DFT results

We ran WC+SOC on Rb2AuH (space group R-3m) and found that its calculated minimum direct band gap is 2.098 eV.